Calculated properties

crystal, symmetry, system, functional, remark, "dislocation binding energy of the defect with charge -1, positive if attractive [eV]"
cubic gallium(III) arsenide, #216, "Fe substituting for Ga at the As core of the full 60° dislocation, Burgers vector 1/2⟨110⟩, line along ⟨110⟩, glide plane (111), core structure: glide set, with a 5/7 ring and a single period, one defect per 16.0 Å of line", HSE06 on r2SCAN geometries, "the same calculation in r2SCAN missed its lab check in Si; includes the potential of a charged line, which depends on the cell", 0.42